Calculations on NaRuO₃ (space group R3̄c, #167) with AM05 (remark: not the ground state; doubtful) yield a magnetic moment per atom of 0.1 μ_B/atom.